DFT results

Rh2PtInB in P4/mmm by DFT-r2SCAN => electrons per atom (filled shells, Rh 4d) 8.3, band centre from the Fermi level (filled shells, Rh 4d) -2.65 eV, electrons per atom (filled shells, Pt 5d) 8.9, band centre from the Fermi level (filled shells, Pt 5d) -4.00 eV, electrons per atom (filled shells, In 5s) 1.1, band centre from the Fermi level (filled shells, In 5s) -6.68 eV